Computed values

Y2NiZnO6 (space group R-3)
functional: DFT (PBEsol)
frequency of the lowest Γ-point optical mode (negative values denote imaginary frequencies): 118.9 cm⁻¹